When an antimony atom occupying a nitrogen lattice site (SbN) in beta-trisilicon tetranitride (charge +1, spin 1/2, on the N site with 3 Si at a mean 1.74 Å, about Cs symmetry, nucleus: N with 3 Si at 1.75 to 1.76 Å, 2.69 Å from the atom with the most spin, mean of 2 alike) is calculated with r2SCAN on HSE06 geometries (remark: this charge is never the stable one; in a test radical the isotropic part was over 25% off the all-electron value), the isotropic hyperfine parameter A_iso of ¹⁴N is 27.4 MHz and the dipolar hyperfine coupling T of ¹⁴N (A∥ = A_iso + 2T) is 6.65 MHz.